DFT results

* aqueous [Sn(NH3)3(H2O)2]²⁺, roughly square pyramidal, singlet: ωB97M-V/SMD//B3LYP-D4 with no outer waters lowest Wiberg bond order from Sn to ammonia 0.42, highest Wiberg bond order from Sn to ammonia 0.47, smallest Sn–O(water) Wiberg bond index (WBI) 0.13, largest Sn–water Wiberg bond order 0.14
* α-Ti [P63/mmc], Ag on Ti's site next to a vacancy of Ti, in the lowest form on its migration path: DFT-r2SCAN (remark: a rival form or path lies close; the same calculation in PBEsol missed its lab check) minimum principal component of the elastic dipole tensor (positive = expansive) -5.4 eV, middle principal value of the elastic dipole tensor P_ij (positive = expands the crystal) -3.9 eV, highest principal component of the elastic dipole tensor, P_max (positive for expansion of the host) -3.3 eV
* B-Nb2O5, substitutional carbon impurity at the niobium site (C_{Nb}): DFT-HSE06 r_min(C–O), charge state q = +3 1.27 Å, displacement of C from the lattice site in charge state +3 1.60 Å, r_min(C–O), charge state q = -1 1.23 Å, displacement of C from the lattice site in charge state -1 1.17 Å
* α-cristobalite SiO2(101) surface with 4.9 single silanol groups per nm², Hf atom (in C3H7Cl2HfO; bonded to O and 2 Cl, and to 2 O of the surface) of the adsorbed product of the step O-HfCl3* + iPrOH → O-HfCl2(OiPr)* + HCl (earlier: HfCl4 binds at O-H and loses Cl as HCl), adsorption density 0.61 nm⁻²: HSE06 ΔSCF on r²SCAN+rVV10 geometries (remark: its lab check passed, but had no case like this; its calibration, in a metal, may not carry over; the product may have lower forms; less sure for a transition metal in a compound) binding energy E_b of the hafnium 4f7/2 level with respect to the vacuum level of the surface without adsorbates (calibrated to one measured line) 22.71 eV
* AlNi3 [Pm-3m], one Cl atom captured by the Al monovacancy: PBEsol on rescaled r²SCAN geometries (remark: not checked against measurements; run without spin, though r2SCAN would give the crystal moments; the small cell strains the interstitial, raising its energy) log₁₀ c_v for 50% Cl trapping at 100 °C (c_v in vacancies per host atom) -51.8, log₁₀ c_v for 50% Cl trapping at 400 °C (c_v in vacancies per host atom) -29.3, log₁₀ c_v for 50% Cl trapping at 800 °C (c_v in vacancies per host atom) -18.9
* solid Ga(C11H24N3)3 (C11H24N3 has SMILES CCN(CC)C(=NC(C)C)[N-]C(C)C), molecular crystal, space group C2/c, 2 formula units per primitive cell, hypothetical packing copied from the In analogue: r²SCAN+rVV10//rev-vdW-DF2 (remark: the same calculation in rev-vdW-DF2 missed its lab check on differences between like compounds) vibrationless sublimation energy Δ_subE at 0 K 166.0 kJ/mol, molar enthalpy of sublimation at T = 298 K, taken as the electronic sublimation energy minus 2RT 161.1 kJ/mol
* layered hexagonal (held flat) GaN with Sc on 16.7% of the cation sites, clamped to the wurtzite phase's (0001) plane at +1% biaxial strain, one quasi-random Ga40Sc8N48 cell: r²SCAN+rVV10 Ga effective coordination number 3.1, d_mean(Ga), bond length 1.874 Å, Sc effective coordination number 4.1, d_mean(Sc), bond length 2.055 Å, N effective coordination number 3.2, d_mean(N), bond length 1.895 Å
* otherwise H-covered Si(001)-2×1, reaction Ge2H6(g) → GeH3* + GeH3* (dissociative adsorption; GeH3 goes to the Ge atom and GeH3 to the Si atom) at neighbouring atoms of two dimers in one row (bare Si and bare Ge), 2.36 nm² cell: rev-vdW-DF2//r²SCAN+rVV10 (remark: not checked against measurements) energy of adsorption before reaction, with negative values for bound states -0.72 eV, energy of the product relative to the separated reactants -2.51 eV
* Td-IrTaTe4, crystal structure from r²SCAN, cell edges a, b, c in order of increasing length: r²SCAN + spin-orbit coupling + Boltzmann transport with a constant mean free path (remark: the same calculation in r2SCAN missed its lab check; without dispersion, so weakly bound layers or chains may lie too far apart; its Fermi surface is small, so slight doping could change this greatly; so anisotropic that a polycrystal's value can lie far from the mean; numerically unsure, as it hardly conducts in one direction) effective carrier density derived from the magnitude of the averaged Hall coefficient at 295 K 0.0241 ×10²² cm⁻³
* gas-phase reaction Ru(EtCp)(dmpd) + SiH(NH2)3 → RuH(dmpd) + Si(NH2)3(cyclo[C(CH2CH3)CHCHCHCH]), second reactant: a molecular model of a hydride on nitride; surface modeled: silicon nitride; dmpd: 2,4-dimethylpentadienyl: ωB97M-V//ωB97X-D3(BJ) (remark: not checked against measurements) molar reaction enthalpy Δ_rH at T = 298 K 297.2 kJ/mol, molar Gibbs energy change on reaction at 100 °C and a pressure of 1 bar 285.0 kJ/mol, molar Gibbs energy change on reaction at 200 °C and a pressure of 1 bar 281.9 kJ/mol, molar Gibbs energy change on reaction at 300 °C and a pressure of 1 bar 278.7 kJ/mol, molar Gibbs energy change on reaction at 400 °C and a pressure of 1 bar 275.4 kJ/mol
* clean InP(001)-(2×4) with surface heterodimers, reaction AsH3(g) → AsH2* + H* (dissociative adsorption; AsH2 goes to the In atom and H to the P atom) at the two atoms of one dimer (bare In and bare P), slab model with a 2.77 nm² lateral cell: transition-state theory on HSE06-D3(BJ)//r²SCAN+rVV10 (remark: r2SCAN+rVV10 missed its lab check on barriers) decadic logarithm of the rate per available site in 1/s, from the gas phase over the barrier, at 1 Torr and 400 °C 0.7, decadic logarithm of the rate per available site in 1/s, from the gas phase over the barrier, at 1 Torr and 550 °C 1.2, decadic logarithm of the rate per available site in 1/s, from the gas phase over the barrier, at 1 Torr and 700 °C 1.5, log10 k (s⁻¹) for barrier crossing from the adsorbed state, 400 °C 5.9, log10 k (s⁻¹) for barrier crossing from the adsorbed state, 550 °C 7.0, log10 k (s⁻¹) for barrier crossing from the adsorbed state, 700 °C 7.8
* amorphous TiO2 with 4.1 OH/nm², reaction O-H* + TiCl4 → O-TiCl3* + HCl at a full inhibitor layer of bis(dimethylamino)dimethylsilane (bound by SiMe2(NMe2)2 + H* → SiC4H12N* + C2H7N; 2.0 per nm²), less one molecule per cell,, 1.46 nm² supercell, gas pressure 10 Pa: transition-state theory on rev-vdW-DF2//r²SCAN+rVV10 (remark: not checked against measurements; one patch of a glass that a learned potential made; with estimated vibrations) log10 of the site-normalized net reaction rate in s⁻¹ at 150 °C, with competing channels neglected 3.7, log10 of the site-normalized net reaction rate in s⁻¹ at 250 °C, with competing channels neglected 3.1, log10 of the site-normalized net reaction rate in s⁻¹ at 350 °C, with competing channels neglected 2.6
* amorphous oxide with a metal composition of In:Ga:Zn = 3:1:1, In atom (bonded to 6 O; 3.70 Å from the defect) at interstitial H (charge -1; as H on metal; nearest metals In at 1.9 Å, In at 2.1 Å, In at 2.9 Å, In at 3.2 Å and In at 3.7 Å): HSE06 on r²SCAN geometries (remark: such values missed their lab check, which had only other elements; a learned potential made the glass; usually not the lowest form at this charge; includes a lasting rearrangement of the glass; the sign means little, as η is near 1) C_Q(¹¹⁵In) -143 MHz
* C [Fd-3m], Na on C's site, neutral, 3 unpaired electrons, 1e20 defects/cm³: HSE06 (partly with r²SCAN force constants) + T-matrix and Boltzmann transport (remark: the same calculation in r2SCAN missed its lab check; leaves out scattering by the defect's spin or reorientation; from a small supercell, whose images affect the defect strongly; rough, as an atom is too loosely held to be harmonic) average phonon-defect relaxation rate 1/τ at 4 THz, mass mismatch only 0.036 ns⁻¹, average phonon-defect relaxation rate 1/τ at 6 THz, mass mismatch only 0.20 ns⁻¹, average phonon-defect relaxation rate 1/τ at 8 THz, mass mismatch only 0.75 ns⁻¹, average phonon-defect relaxation rate 1/τ at 12 THz, mass mismatch only 6.8 ns⁻¹, average phonon-defect relaxation rate 1/τ at 16 THz, mass mismatch only 46 ns⁻¹, average phonon-defect relaxation rate 1/τ at 24 THz, mass mismatch only 43 ns⁻¹
* Mg in place of Al at the 180° domain wall on (21-30) in wurtzite AlN, an IDB* with a kink every 2½ cells, whose step moves those kinks, at +4% biaxial strain across the polar axis, charge -1, one defect per 83 Å² of wall: HSE06 on r²SCAN+rVV10 geometries (remark: not checked against measurements) energy barrier for moving the defect-free domain wall over the same wall area 0.654 eV
* amorphous oxide with a metal composition of In:Ga:Zn = 2:1:2, O atom (neighbours Ga at 1.78 Å (which has 4 O), Ga at 1.85 Å (4 O), In at 2.16 Å (6 O); 2.92 Å from the defect) at an O vacancy (charge +2; the missing O was bonded to 1 In and 2 Ga; nearest metals Ga at 2.6 Å, In at 2.7 Å, Ga at 2.8 Å, Zn at 3.3 Å and Ga at 3.3 Å): DFT-r2SCAN (remark: such values missed their lab check; a learned potential made the glass) electric quadrupole coupling constant C_Q of the O-17 nucleus -4.23 MHz, asymmetry η_Q of the quadrupole coupling tensor 0.52
* unimolecular decomposition of BCl2(NCO)(g) to BCl(NCO)(g) and Cl(g): ωB97M-V//ωB97X-D3(BJ) (remark: not checked against measurements) bond dissociation energy D_0 5.17 eV
* gaseous VI2, name: vanadium diiodide: ωB97M-V//ωB97X-D3(BJ) (remark: not checked against measurements) adiabatic IE 8.77 eV, EA_ad 2.10 eV
* benzotriazole adsorbed on Si(100)-(2×1), with one OH and one H on each dimer, and every OH on the same side of the row, associative (non-dissociative) adsorption at 0.85 nm⁻²: r²SCAN+rVV10 shortest H-bond distance r(H···N), surface O-H donor 1.82 Å, maximum adsorption-induced N–N bond length change -0.014 Å
* Ru(0001), with a quarter layer of O in hcp hollows (2×2), reaction Hf(NMe2)4 → Hf(NMe2)3* + NMe2* (dissociative adsorption), 1.01 nm² cell: r²SCAN+rVV10 (remark: crowded by its periodic images) ΔE_ZPE of the intrinsic activation barrier (adsorbed state → TS) -0.03 eV, zero-point energy correction to the transition-state energy relative to the separated reactants -0.01 eV
* neutral Fe atom interacting with a neutral Cu atom in vacuum, lowest-energy state found, with respect to the isolated atoms: scalar-relativistic LDA (remark: not checked against measurements) E_int at R = 2 Å -2.147 eV
* initially bare monoclinic HfO2(-111), then modified (O replaced by 2 F: 0.8 per nm²), recoil ejection of HfF from the surface, kick along the outward normal to the group HfF as a whole with ligands that it shared with its neighbours, which has 5 Hf-O, 1 Hf-F and 1 F-Hf bonds to the surface and whose Hf lies 1.23 Å below the highest atom, 1.31 nm² cell at 0 K, one trajectory after a recoil of 19.28 eV: r²SCAN molecular dynamics (remark: may be off, as the trajectory didn't conserve energy well) attractive force drawing HfF back to the surface after 146.69 fs -0.43 eV/Å, attractive force drawing HfF back to the surface after 186.24 fs 0.82 eV/Å, attractive force drawing HfF back to the surface after 226.66 fs 1.65 eV/Å, attractive force drawing HfF back to the surface after 275.3 fs 1.69 eV/Å, attractive force drawing HfF back to the surface after 327.47 fs 3.12 eV/Å
* Nb [Im-3m], free-standing (110) slab, 0.23 nm thick,, conduction along [1-1-1] at 300 K, thickness of 1 atomic plane: RPBE on rescaled r²SCAN geometries (remark: not checked against measurements) width-normalized ballistic conductance 7.42 G₀/nm, ballistic conductance per unit cross-sectional area 2.43 ×10¹⁵ S/m², ballistic G/A as a fraction of the bulk value 1.32, conductivity ratio σ/σ_bulk assuming equal, constant relaxation times 1.41
* zinc-blende GaAs, sodium interstitial (Na_{i}), defect charge +1, concentration 1e20 cm⁻³, carrier-phonon scattering not included: r²SCAN + T-matrix and Boltzmann transport (remark: this method missed its lab check on dopants that give free carriers; the defect's scattering is probably a little low) average defect scattering rate of 0.5 THz phonons from the force-constant difference alone 0.0088 ns⁻¹, average defect scattering rate of 1 THz phonons from the force-constant difference alone 0.18 ns⁻¹, average defect scattering rate of 1.5 THz phonons from the force-constant difference alone 1.4 ns⁻¹, average defect scattering rate of 2 THz phonons from the force-constant difference alone 18 ns⁻¹, average defect scattering rate of 3 THz phonons from the force-constant difference alone 68 ns⁻¹, average defect scattering rate of 4 THz phonons from the force-constant difference alone 14 ns⁻¹